We ran r2SCAN on monoclinic Au3F9Pd in Cc, #9 and found that its mean Bader charge (Pd) is 1.76 e, its mean Bader charge (Au) is 1.09 e and its mean Bader charge (F) is -0.56 e.

We ran r2SCAN on cubic NiScZn3 in Pm-3m, #221 and found that its mean Bader charge (Sc) is 1.54 e, its mean Bader charge (Ni) is -0.65 e and its mean Bader charge (Zn) is -0.30 e.

We ran r2SCAN on orthorhombic GaPdSc2 in Pmma, #51 and found that its absorption of a small sphere in water (400 to 700 nm) is 18 μm²/μm³ and its absorption of a small sphere in water (700 to 1350 nm) is 7.0 μm²/μm³.

When tetragonal Hf8InPd3 in P4/mmm, #123 is calculated with r2SCAN, the states at the Fermi level per eV per atom of its element (Hf 5d) is 0.67, the states at the Fermi level per eV per atom of its element (Pd 4d) is 0.23, the states at the Fermi level per eV per atom of its element (In 5s) is 0.025 and the states at the Fermi level per eV per atom of its element (In 5p) is 0.42.

We ran r2SCAN on Ho2RhIn8 in P4/mmm (remark: metallic, and in good metals electrons carry most of the heat) and found that its bulk over shear modulus is 2.14, its longitudinal sound speed is 3.65 km/s, its transverse sound speed is 1.96 km/s, its mean sound speed is 2.19 km/s, its Debye temperature is 229 K and its minimum lattice thermal conductivity is 0.52 W/(m K).

We ran r2SCAN on Cs6ZnF8 in R-3 and found that its computed least direct gap is 5.67 eV.

We ran r2SCAN+rVV10 on CsTlTiI6 in P312 and found that its formation energy is -0.96 eV per atom.

When Rb2MnO3 in Cmcm is calculated with r2SCAN+U, the mean Bader basin volume (Rb) is 23.5 Å³, the mean Bader basin volume (Mn) is 7.7 Å³ and the mean Bader basin volume (O) is 15.3 Å³.

We ran r2SCAN on orthorhombic As2MnNi in Pmn21, #31 and found that its states at the Fermi level is 0.44 per eV per atom.

When YMg4Ni in Pmma is calculated with r2SCAN, the electrons outside the atoms per formula unit is 0.24.

We ran r2SCAN on monoclinic Al3Cu2Mg2 in C2/m, #12 and found that its states at the Fermi level is 0.25 per eV per atom.

When rhombohedral C2GaLiO6 in R-3, #148 is calculated with r2SCAN, the volume is 9.0 Å³ per atom.

We ran r2SCAN shifted to the HSE06 gap on monoclinic H6MgNa4 in Cc, #9 and found that its refractive index at 589 nm (at 53° from c) is 1.69, its refractive index at 589 nm (along b) is 1.70 and its refractive index at 589 nm (at 35° from a) is 1.70.

When hexagonal As2PdZr6 in P-62m, #189 is calculated with r2SCAN, the plasma frequency is 3.26 eV, the rms Fermi velocity is 3.36 ×10⁵ m/s, the resistivity times mean free path is 16.1 ×10⁻¹⁶ Ω m², the lowest plasma frequency is 2.35 eV, the highest plasma frequency is 4.57 eV and the resistivity times mean free path along best axis is 8.38 ×10⁻¹⁶ Ω m².

We ran r2SCAN on tetragonal CuRh14Zn in P4/mmm, #123 and found that its formation energy is -0.02 eV per atom.

We ran r2SCAN on rhombohedral Co3NiZr2 in R-3m, #166 and found that its absorption of a small sphere in water (400 to 700 nm) is 12 μm²/μm³ and its absorption of a small sphere in water (700 to 1350 nm) is 3.4 μm²/μm³.

When triclinic C20H18F8I2N4O2 in P-1, #2 is calculated with r2SCAN+rVV10, the field gradient Vzz (O) is -14.3 ×10²¹ V/m², the field gradient's asymmetry (O) is 0.45, the quadrupole coupling size (O) is 8.88 MHz, the highest NQR line (O) is 2.57 MHz, the field gradient Vzz (I) is 126 ×10²¹ V/m² and the field gradient's asymmetry (I) is 0.03.

We ran r2SCAN on Y2Co14Ga3 in R3m and found that its states at the Fermi level per eV per atom of its element (Y 4d) is 0.46, its states at the Fermi level per eV per atom of its element (Co 3d) is 0.69, its states at the Fermi level per eV per atom of its element (Ga 4s) is 0.038 and its states at the Fermi level per eV per atom of its element (Ga 4p) is 0.38.

When tetragonal Co2GeMg2 in P4/mbm, #127 is calculated with r2SCAN, the largest spin moment within a sphere is 1.31 μB and the best other order less best altermagnet is -24 meV per magnetic atom.

We ran r2SCAN+U on rhombohedral Ba3FeNaO6 in R-3c, #167 and found that its nearest neighbours (Fe–O) is 1.91 Å, its nearest neighbours (Na–O) is 2.38 Å and its nearest neighbours (Ba–O) is 2.69 Å.

When hexagonal Al6RhZn2 in P-62m, #189 is calculated with r2SCAN, the interband ε2 (0.5 eV) is 61, the interband ε2 (0.75 eV) is 43, the interband ε2 (1 eV) is 35, the interband ε2 (1.25 eV) is 41, the interband ε2 (1.5 eV) is 37 and the interband ε2 (2 eV) is 39.

When triclinic Ag3As2MgO8 in P1, #1 is calculated with r2SCAN shifted to the HSE06 gap, the refractive index at 589 nm (at 36° from c) is 1.26, the refractive index at 589 nm (at 31° from b) is 1.62 and the refractive index at 589 nm (at 20° from a) is 1.97.

We ran r2SCAN on Y3RhO in Cmcm and found that its volume is 20.3 Å³ per atom.

We ran r2SCAN on La8Ir3Pt2 in P-1 and found that its nearest neighbours (La–Ir) is 2.78 Å and its nearest neighbours (La–Pt) is 2.92 Å.